## C atom adsorbed on Ru(10-15) at an O precoverage of 14.8 nm⁻², periodic surface cell of 1.35 square nanometres
r2SCAN+rVV10//rev-vdW-DF2 results
remark: the same calculation in rev-vdW-DF2 missed its lab check on clean surfaces; the surface itself rearranges; the layer rearranges into a higher form than its reference, and a lower one may exist; the search may have missed a lower arrangement of the layer
formation energy (against CH4(g) and H2(g)): 2.34 eV
change in adsorption energy from the clean surface (positive if weaker): 1.25 eV

## SiH(CH3)2 adsorbed on the Mo (110) facet
RPBE//rev-vdW-DF2 results
remark: the same calculation in rev-vdW-DF2 missed its lab check
formation energy (against CH4(g), SiH4(g) and H2(g)): -0.23 eV

## interstitial oxygen in low-density amorphous InGaZnO4 (5.24 g/cm³), peroxide dumbbell when relaxed at charge 0, O–In bonds of 2.15/2.43 Å at one end and 2.15/2.23 Å at the other, ε_F at CBM, vs. ½O2
r²SCAN results
remark: a learned potential made the glass; not checked against measurements, and a related check on crystals missed; a single hole may be bound too weakly; one site in one model; includes a lasting rearrangement of the glass
formation energy (charge -1): -0.12 eV